Simulation summary

Formula & Functional & Result \\
\hline
rhombohedral Pd$_{20}$Te$_{7}$(10$\bar{1}$1)/tetragonal Nb$_{3}$B$_{2}$(100) interface & r²SCAN+rVV10 & work of interfacial separation 3.96 J m-2; smallest cross-interface atomic separation 2.21 Å; Φ(Pd$_{20}$Te$_{7}$) − Φ(Nb$_{3}$B$_{2}$) 0.80 eV \\
CoSi2 on Si(001), with segregated Be & r²SCAN & interfacial energy per unit area (γ$_{int}$) 1.29 J m-2 \\